Computed values

titanium monoboride (Cmcm); r²SCAN; D_calc 4.590 g cm⁻³; mean NN distance 2.087 Å; lattice parameter a 3.284 Å; b-axis length 8.478 Å; cell parameter along the c axis 3.050 Å; mean interatomic distance between titanium and its 7 nearest neighbouring atoms 2.385 Å; vs measured: TiB (Pnma): density = 4.565 g/cm³ (X-ray density)
BaCuAs (Cmcm); LDA (remark: doubtful: it includes the strain energy of another functional's geometry); ΔE_f -0.66 eV per atom